We ran r²SCAN-D4//ωB97X-D3(BJ) on the gas-phase dissociative ionization e⁻ + GeMe3(NMe2) → GeMe3 + NMe2⁺ (rearranged) + 2 e⁻ (remark: not checked against measurements) and found that its thermochemical threshold energy at 0 K is 8.93 eV. When a Zn atom (bonded to 4 O at 1.91 to 1.97 Å) in non-crystalline In-Zn oxide of metal composition In:Zn = 1:3 (defect-free, melt-quenched sample 7) is calculated with r²SCAN (remark: such values missed their lab check; a learned potential made the glass), the quadrupole coupling C_Q of ⁶⁷Zn is -15.5 MHz and the field-gradient asymmetry η is 0.77. We ran r²SCAN+rVV10//rev-vdW-DF2 on bond cleavage in (CH3)2NNH2* yielding CH3N(CH2)NH2* and H* on the (111) facet of Ir after preadsorption of 1.9 C5H4Et per nm² (surface cell area 1.61 nm²) (remark: the same calculation in rev-vdW-DF2 missed its lab check on clean surfaces' barriers) and found that its activation barrier from the adsorbed reactant is 0.69 eV. When a top Cu atom (originally bonded to 4 Cl) carrying 2 SCH3 (the surface has 2 Cl fewer) on CuCl2 (001) (1.67 nm² surface cell) is calculated with r²SCAN+rVV10 (remark: a lower magnetic state may exist), the Bader charge of the Cu atom is 0.91 e, the total Bader charge of the ligands is -0.39 e, the outward displacement of the Cu atom is 0.07 Å, the length of the Cu atom's shortest bond to the surface is 2.30 Å and the number of the Cu atom's remaining bonds to the surface is 3. When arsenic vacancy near the Al2O3/In0.5Ga0.5As(110) interface (interface 1 (Al2O3 on the upper (110) face of In0.5Ga0.5As), 3.1 Å into In0.5Ga0.5As, bonded to 2 Ga + 2 In) is calculated with HSE (remark: one site in one model; one charge is only metastable; includes a wider rearrangement of the stack; not converged with the cell's size; this method missed its lab check; includes rebonding), the mass-weighted displacement ΔQ between the charge states (-1/-3) is 15.6 amu^½ Å. We ran TASK on near-interface O interstitial in the m-HfO2(001)/a-SiO2 stack (5.5 Å inside a-SiO2 from interface 1, coordinated by 1 O (q = +2) or 2 Si (q = -2)) (remark: one site in one model; shallow levels aren't counted; includes a wider rearrangement of the stack; the defect moves or rebonds away from this site; its depth differs with its charge) and found that its stable charge with the Fermi level at the VBM of monoclinic HfO2 is 2 e and its stable charge with the Fermi level at the CBM of monoclinic HfO2 is -2 e. We ran r²SCAN on Au on Ti's site in tetragonal SrTiO3 (space group I4/mcm) (charge -1, atom: Sr with 12 O at 2.59 to 3.16 Å, 3.4 Å from the defect) and found that its Bader charge of Sr (ground state) is 1.62 e and its change in the Bader charge of Sr (from the perfect crystal) is -0.01 e. When an iridium-on-hafnium substitution in monoclinic hafnia (space group P21/c) (charge 0, spin 1/2, about C1 symmetry, nucleus: Ir with 6 O at 1.94 to 2.13 Å, part of the defect and with the most spin) is calculated with HSE (remark: transition-metal guests' couplings missed their lab check; much of the isotropic part may be the PAW potential's error; the PAW potential made test molecules' isotropic parts too large; the orbital term is left out, and may be large; the isotropic part lacks core polarization; in a test radical the isotropic part was over 25% off the all-electron value), the isotropic ¹⁹³Ir hyperfine coupling a is -57.4 MHz. We ran HSE06 on r²SCAN geometries on a Zn atom (bonded to 5 O at 1.97 to 2.23 Å) in amorphous Ga-Zn oxide (Ga:Zn = 2:1) (defect-free, quenched sample 3) (remark: such values missed their lab check; a learned potential made the glass) and found that its quadrupole coupling C_Q of ⁶⁷Zn is -13.2 MHz. When Re on Al's site in Al2SbAs (space group P-4m2) (an ordered alloy) is calculated with r²SCAN+rVV10 with HSE06 band edges (remark: spin-orbit coupling matters here, and is left out; less sure for a partly filled d or f shell; a charge may not be stable), the transition level above valence band (+2/+1) is 0.14 eV and the transition level below conduction band (+2/+1) is 1.20 eV. We ran r²SCAN molecular dynamics on one impact of a neutral 25 eV Ar atom on bare a-Al2O3 surface (normal incidence, impact line 0.83 Å from an O atom 1.5 Å below the top and 1.21 Å from an Al atom 1.9 Å below the top, slab at 0 K) (remark: not checked against measurements; one trajectory, not a mean; a learned potential made the glass) and found that its kinetic energy of the reflected Ar is 2.84 eV, its share of its energy that the reflected Ar keeps is 11.4 %, its exit angle of the reflected Ar (from the normal) is 11 degrees and its scattering angle of the reflected Ar (from its incident direction) is 169 degrees. We ran HSE on an iodine-on-sulfur substitution in rhombohedral molybdenum disulphide (3a site, CN = 3 (Mo), d_avg = 2.40 Å) (remark: this method missed its lab check) and found that its highest stable charge is 1 e. We ran LDA on polar orthorhombic (Pca21) ZrO2 with Sc on 6.25% of the cation sites and H on 3.12% of the anion sites (stress-free, one quasi-random Zr30Sc2O62H2 cell, single domain, axis 1 the long one and 3 along the polarization as counted from fluorite) (remark: not checked against measurements) and found that its piezoelectric constant e33 is -1.61 C/m², its piezoelectric constant e31 is -1.07 C/m², its piezoelectric constant e32 is -1.61 C/m², its piezoelectric constant e15 is -0.17 C/m² and its piezoelectric constant e24 is 0.69 C/m². When dissolved Pd in orthorhombic Mo2C (dimolybdenum carbide) (space group Pbcn) (chemical potentials bounded by the elemental phases or spontaneous vacancy formation, competing compounds not considered) is calculated with optB86b-vdW on r²SCAN geometries (remark: not checked against measurements), the equilibrium activation energy of diffusion as an interstitial, from its most stable site (Mo-rich) is 4.48 eV and the equilibrium activation energy of diffusion as an interstitial, from its most stable site (C-rich) is 4.76 eV. When acid hydrolysis of the Si-O bond in the Si(CH2CH2CF3)(CH3)2-OSiH3 cluster model of a silylated oxide or low-k film by H3O⁺ in aqueous solution (3 extra explicit H2O, [etchant] = 1 M, associative pathway) is calculated with r²SCAN-D4/SMD//B3LYP-D4 (remark: this method missed its lab check; probably too high, as the hydronium must stay beside the bond), the Gibbs energy barrier at 25 °C (largest rise from the reactants or any minimum reached first) is 103.6 kJ/mol and the log10 of the Eyring rate per bond in s⁻¹ (25 °C, 1 mol/L of etchant) is -5.4. We ran r²SCAN ΔSCF on r²SCAN+rVV10 geometries on a Si atom (bonded to H and 3 C) of intact adsorbed SiHMe3 on β-Si3N4 (0001) surface without adsorbates (adsorbed at a surface density of 0.67 × 10¹⁴ per cm²) (remark: not checked against measurements; the surface is metastable, as it has a lower form; at best metastable, as a reacted form is lower) and found that its core-level Si 2p3/2 binding-energy shift (relative to Si bonded to H and 3 C in gaseous SiHMe3) is 0.89 eV, its initial-state part of the Si 2p3/2 shift (relative to Si bonded to H and 3 C in gaseous SiHMe3) is 2.27 eV and its final-state (screening) part of the Si 2p3/2 shift (relative to Si bonded to H and 3 C in gaseous SiHMe3) is -1.38 eV. We ran r²SCAN on a Ga atom (bonded to 4 O at 1.84 to 1.86 Å) (the lower in coupling of 2 such) in amorphous Ga2O3 (defect-free, quenched sample 7) (remark: such values missed their lab check; a learned potential made the glass) and found that its quadrupole coupling C_Q of ⁷¹Ga is 10.7 MHz and its field-gradient asymmetry η is 0.60. When the reaction Cu(hfac)(vtms)* → Cu(vtms)* + hfac* on Al/Cu-terminated θ-CuAl2(101) (hfac: hexafluoroacetylacetonate, vtms: vinyltrimethylsilane, SiC5H12) is calculated with rev-vdW-DF2 (remark: this method puts whole depositions too far uphill; the surface itself rearranges), the reaction energy (each species adsorbed separately) is -0.94 eV. We ran LDA on PBEsol geometries on randomly placed Ta atoms on W sites in hexagonal WC (tungsten carbide) (space group P-6m2) (6% of W sites, equivalent to 2.9 per 100 total lattice sites) and found that its density of states at the Fermi level is 0.20 states/(eV atom). When Ga/La co-doped rocksalt AlN with 8.33% Ga and 8.33% La on the cation sites (stress-free, Al40Ga4La4N48 SQS supercell, one configuration) is calculated with LDA (remark: not checked against measurements), the lattice constant a is 4.176 Å. When Co(tmeda)Cl2* + SiCl3* -> Co(tmeda)Cl* + SiCl4* on the Si-terminated (111) surface of CoSi2 (tmeda: tetramethylethylenediamine) is calculated with RPBE//rev-vdW-DF2 (remark: this method puts whole depositions too far uphill), the reaction energy (each species adsorbed separately) is -0.09 eV. We ran ωB97M-V//r²SCAN+rVV10 on the reaction O-SbCl2* + Sb(SiMe3)3 → O-SbCl(Sb(SiMe3)2)* + SiMe3Cl (ligand swap with a co-reactant; following O-H* + SbCl3 → O-SbCl2* + HCl; the grafted Sb is bonded to one O of the surface) on α-cristobalite SiO2(101) with 4.9 single Si-OH groups per nm² (1.63 nm² surface cell) (remark: not checked against measurements) and found that its activation barrier (from the adsorbed state) is 0.88 eV, its transition-state energy (relative to the separated reactants) is -0.14 eV, its reverse barrier (from the adsorbed products) is 1.66 eV and its overall barrier (largest rise from any state to a later one, desorption included) is 0.88 eV. We ran r²SCAN ΔSCF on r²SCAN+rVV10 geometries on a Si atom (in SiH3; bonded to 3 H, and to O of the surface) of the adsorbed product of the step O-H* + SiH3(NiPr2) → O-SiH3* + HNiPr2 on hydroxylated rutile SnO2(110), with 4.7 terminal OH and 4.7 bridging OH per nm² (coverage 0.78 per nm²) (remark: not checked against measurements; the product may have lower forms) and found that its core-level Si 2p3/2 binding-energy shift (relative to Si bonded to 3 H and N in gaseous SiH3(NiPr2)) is -0.30 eV, its initial-state part of the Si 2p3/2 shift (relative to Si bonded to 3 H and N in gaseous SiH3(NiPr2)) is 0.47 eV and its final-state (screening) part of the Si 2p3/2 shift (relative to Si bonded to 3 H and N in gaseous SiH3(NiPr2)) is -0.77 eV. We ran HSE06-D3(BJ)//r²SCAN+rVV10 with a ωB97M-V cluster correction on the etch step (*Ge)GeBr3 + F(g) → *Ge• + GeBr3F(g) (F• breaking the last Ge-Ge back bond; once the site has reacted with 2 Br2) on (2×1)-reconstructed Ge(100) carrying one Br on every dimer atom (1.28 nm² surface cell) (remark: not checked against measurements; includes the strain of a crowded layer) and found that its adsorption energy before reaction (negative if bound) is -0.66 eV. We ran r²SCAN on the nitrogen-nitrogen pair (N_C–N_i) in 4H-silicon carbide (quasi-cubic C site, spin moment 0 μB in charge state +2 and 1 μB in charge state +1) (remark: the pair isn't bound at some charges; such barriers missed their lab check, and real ones can be far lower) and found that its classical capture barrier from the configuration-coordinate curves (hole capture at charge +1) is 0.07 eV and its Marcus capture barrier (hole capture at charge +1) is 0.07 eV. When the reaction CH3CH2OH* → CH2CH2OH* + H* on Mo(110) precovered with 1.7 C6H6 per nm² (1.75 nm² cell) is calculated with RPBE//rev-vdW-DF2, the reverse activation barrier from the separately adsorbed products is 1.02 eV. We ran transition-state theory on ωB97M(2)//PBE0-D3(BJ) with Lindemann falloff on the gas-phase reaction BH2N(C(CH3)(NCH(CH3)2))(CH(CH3)2) → CH3CH(CH3)NC(CH3)NC(CH3)CH3 + BH3 (remark: the same calculation in ωB97M-V missed its lab check on main-group rates; the saddle lies below the separated products) and found that its log10 of an upper bound on the rate constant in s⁻¹ (300 °C, in 100 Pa of N2) is -2.7. We ran r²SCAN+rVV10 on a T-phase (P4mm) PbTiO3 (001) layer between two grounded Cu (001) contacts (16 cation planes thick, ending in TiO2 below and PbO above, fcc Cu strained to fit the film, abrupt single-domain model, polarized toward the top interface, reached by spontaneous reversal from the opposite polarity, at the interface that the polarization points away from) (remark: not checked against measurements; the electrode is strained by up to 8.7%; the film reconstructed here) and found that its distance from the film's outermost cations to the electrode's first plane is 2.25 Å, its buckling of the electrode's first plane is 0.00 Å, its Bader charge of the nearer half of the electrode is 2.82 e/nm², its mean Bader charge of the film's outermost O is -1.21 e and its greatest height of the film's O beyond its outermost cations is 0.33 Å. When an O atom (neighbours Ga at 1.85 Å (which has 4 O), Ga at 1.90 Å (4 O), Zn at 1.94 Å (4 O); 2.88 Å from the defect) at an O vacancy (charge +2; the missing O was bonded to 1 Ga and 3 Zn; nearest metals Zn at 2.1 Å, Ga at 2.3 Å, Zn at 2.5 Å, Zn at 2.7 Å and Zn at 2.9 Å) in amorphous Ga-Zn oxide (Ga:Zn = 1:2) (1 eV broadening, energy scale calibrated to ZnO's measured peak) is calculated with r²SCAN with half a core hole (remark: such values missed their lab check; a learned potential made the glass; includes a lasting rearrangement of the glass), the onset of the O K-edge absorption (where the cross-section reaches 0.25 Mb) is 532.75 eV, the centroid of the O K-edge absorption (over 528 to 548 eV) is 539.09 eV and the peak energy of the O K-edge absorption (the only peak) is 535.1 eV. When an O atom (bonded to 2 In and 2 Zn; 2.96 Å from the defect) at an O vacancy holding one H (charge +1; as H on metal; the missing O was bonded to 1 In and 3 Zn; nearest metals Zn at 1.7 Å, Zn at 2.0 Å, Zn at 2.3 Å, In at 2.8 Å and In at 3.1 Å) in non-crystalline In-Zn oxide of metal composition In:Zn = 1:2 is calculated with LAK on r²SCAN geometries (remark: such values missed their lab check; a learned potential made the glass; includes a lasting rearrangement of the glass), the quadrupole coupling C_Q of ¹⁷O is -3.20 MHz. When a bismuth-on-sulfur substitution in galena (lead(II) sulfide) (μi = μi(pure element) for every species) is calculated with HSE (remark: not checked against measurements), the formation energy with Fermi level in mid gap is 2.37 eV, the most stable charge with Fermi level in mid gap is -1 e, the formation energy with Fermi level at valence band top (charge +3) is 2.68 eV and the formation energy with Fermi level at valence band top (charge -1) is 2.77 eV. When the first intermediate in the aqueous cleavage of the Ti-O bond of Ti(OH)3-OTi(OH)3 (a cluster model of TiO2) by HF2⁻ with NH4⁺ (3 further explicit waters, etchant at 1 mol/L, its parts already together, a path on which the metal first binds the new group; at this point: with the bond whole and a new group other than water on the metal) is calculated with ωB97M-V/SMD//B3LYP-D4, the Ti-O Wiberg bond order (bond to the leaving group) is 1.27.